First-principles data

diffusion of Pb along the Σ11 (113)[1$\bar{1}$0] symmetric tilt GB in fcc Rh by RPBE (remark: the same calculation in r2SCAN missed its lab check) => energy of the substitutional Pb above the most stable state of Pb there 0.00 eV, energy of the pair of substitutional Pb and a vacancy on Rh sites above the most stable state of Pb there 0.54 eV